DFT results

## Fe3Al2 (Fdd2), (100) surface, 8.6 Å film
CHGNet 0.3.0 (machine-learned potential) results
remark: doubtful: the cells may differ in a second way, such as a distortion that only some of them made, so their differences needn't come from the stated change
surface energy: 1.1 J/m2

## Ti4FePd3 (P4/mmm), (110) surface, 6.0 Å film
HSE06 results
remark: doubtful: it includes the strain energy of another functional's geometry
surface energy: 1.9 J/m2

## barium silver aluminum selenide BaAg2AlSe4 (I222, no. 23), (100) facet, 10.4 Å thick film
r²SCAN+SOC results
remark: doubtful: it includes the strain energy of another functional's geometry
surface energy: 0.4 J/m2

## cesium gold bromide Cs2AuBr7 (I4/mmm, no. 139), (100) facet, 11.9 Å thick film
BLYP results
remark: doubtful: it includes the strain energy of another functional's geometry
surface energy: 0.1 J/m2

## rubidium europium sulfide RbEuS2 (R-3m, no. 166), (11-20) facet, 6.2 Å thick film
PBEsol results
surface energy: 0.6 J/m2

## ScTa2Ga4 intermetallic (I4/mmm, no. 139), (101) facet, 12.6 Å thick film
r2SCAN results
surface energy: 1.6 J/m2

## TiCu3 intermetallic (P63/mmc, no. 194), (0001) facet, 8.3 Å thick film
optB86b-vdW results
remark: doubtful: it includes the strain energy of another functional's geometry
surface energy: 2.0 J/m2

## BeO (F-43m), (110) surface, 13.4 Å film
SevenNet-0 (machine-learned potential) results
surface energy: 1.3 J/m2

## L1₂-ordered AgPt3 (311), 5.9 Å thick film
optB88-vdW results
remark: doubtful: it includes the strain energy of another functional's geometry
surface energy: 2.0 J/m2

## Sc2RuCo intermetallic (P4/mmm, no. 123), (110) facet, 6.6 Å thick film
PET-OMat-S (machine-learned potential) results
surface energy: 1.7 J/m2

## La3Al2Sn2 (Immm), (010) surface, 9.1 Å film
PBEsol results
surface energy: 1.2 J/m2

## yttrium tin selenide Y5SnSe4 (I4/m, no. 87), (100) facet, 4.6 Å thick film
r2SCAN results
surface energy: 0.9 J/m2